DFT results

| compound | system | functional | remark | ²⁷Al C_Q [MHz] | η_EFG |
|---|---|---|---|---|---|
| sapphire (aluminum oxide) | In-for-Al substitution, charge +1, spin 1/2, about C1 symmetry, nucleus: Al with 6 O at 1.82 to 1.96 Å, 1.95 Å from the atom with the most spin | HSE06 | the sign means little, as η is near 1 | 4.00 | 0.97 |